With r²SCAN+rVV10, we obtain for KGdO$_2$ (R-3m) a net magnetic moment μ of 0.00 μ_B/atom.
Calculations on La3Al2CrO9 (C2) with DFT (r2SCAN) yield a net magnetic moment μ of 0.00 μ_B/atom.
Calculations on LuPSe (Pnma) with DFT (r2SCAN) yield a net magnetic moment μ of 0.00 μ_B/atom.
Calculations on CuZnSc$_2$GaO$_6$ (R3m) with DFT (r2SCAN) yield a net magnetic moment μ of 0.00 μ_B/atom.
Calculations on CsGaC$_9$Te$_2$ (C2/m) with r²SCAN+rVV10 yield a net magnetic moment μ of 0.00 μ_B/atom.
Calculations on CsLiZnAl$_2$Te$_5$ (P222$_1$) with HSE06+D3 yield a net magnetic moment μ of 0.00 μ_B/atom.
Calculations on BaLaAlO$_4$ (P2$_1$2$_1$2$_1$) with DFT (r2SCAN) yield a net magnetic moment μ of 0.00 μ_B/atom.
Calculations on half-Heusler MgAuSn (F-43m) with DFT (r2SCAN) yield a net magnetic moment μ of 0.00 μ_B/atom.
Calculations on Cs$_{10}$Si$_4$Te$_3$ (R3m) with r²SCAN+rVV10 yield a net magnetic moment μ of 0.00 μ_B/atom.
Calculations on TiCoRuGa (F-43m) with DFT (r2SCAN) yield a net magnetic moment μ of 0.00 μ_B/atom.
Calculations on CsGaSi3P4 (P2_1/m, #11) with vdW-DF-cx yield a net magnetic moment μ of 0.00 μ_B/atom.
With DFT (r2SCAN), we obtain for Fe$_3$Al$_4$N$_5$ (C222) a net magnetic moment μ of 0.00 μ_B/atom.
With r²SCAN+rVV10, we obtain for NaIn$_5$Se$_8$ (F-43m) a net magnetic moment μ of 0.00 μ_B/atom.
Calculations on Ni(OH)2 (P-3m1) with r²SCAN+U+rVV10 yield a net magnetic moment μ of 0.00 μ_B/atom.
Calculations on Ti$_2$NbWC$_4$ (I-4m2) with DFT (r2SCAN) yield a net magnetic moment μ of 0.00 μ_B/atom.
With DFT (r2SCAN), we obtain for Hf2Ag2N (P-3m1) a net magnetic moment μ of 0.00 μ_B/atom.